Co3Ni4Pt [No. 10]
functional: DFT-PBEsol
DOS within ~0.2 eV of E_F: 1.045 states/eV per atom
DOS spin polarization near E_F: -70.67 %
largest local magnetic moment (spin contribution): 1.741 μB